DFT results

According to HSE06 on r2SCAN geometries, a Ga atom (bonded to 4 O at 1.85 to 1.90 Å) in amorphous In-Ga oxide (In:Ga = 1:2) (defect-free, quenched sample 5) (remark: such values missed their lab check; a learned potential made the glass) has a ⁷¹Ga quadrupolar coupling constant C_Q of 16.8 MHz.
According to rev-vdW-DF2, a bilayer of H-WSeTe (Se-W-Te from the bottom) in AbA BaB stacking (sites lettered from the bottom, anions in capitals) (remark: not checked against measurements) has an electrostatic potential jump from the vacuum below to the vacuum above of 1265.4 mV, an interlayer shear mode frequency in the rigid-layer approximation of 15.8 cm^-1 and a LB mode frequency (rigid-layer approximation) of 25.5 cm^-1.
At the DFT-PBEsol level, the band of the O-H stretch of weakly hydrogen-bonded OH bonded to Al and Si (one mode per cell) at the reacting site before the step Al-O-H* + HfCl4 → Al-O-HfCl3* + HCl (earlier: AlMe3 monomer binds at O-H and loses Me as CH4, then H2O replaces the grafted group's Me with OH, releasing CH4 (twice)) on alpha-cristobalite SiO2 (101) surface carrying 4.9 × 10¹⁴ single silanols/cm² (1.6 nm² cell) (remark: not checked against measurements) shows an infrared intensity per cell for polarization perpendicular to the surface of 0.0 km/mol.
According to r2SCAN on r2SCAN+rVV10 geometries, a C atom (in C5MoO5; bonded to O and Mo, and to N of the surface; C-O 1.35 Å, C-Mo 2.46 Å, C-surface N 1.33 Å) of reacted Mo(CO)6 (split into C5MoO5 (on N and Si) and CO (on N and Si)) on clean β-Si3N4(0001) surface (coverage 0.67 per nm²) (remark: the surface is metastable, as it has a lower form; other products may be lower; less sure, as electrons probably drifted into a level that the hole pulls down) has a C Bader charge (core-hole state, incl. hole charge) of 0.11 e and an adsorbate's uptake of Bader electrons in response to core ionisation (overstates the charge transfer) of 1.10.